First-principles data

Formula, Symmetry, Theory, Calculated E_g (direct) [eV]
HAlS2, "R3m, #160", DFT-PBEsol, 3.315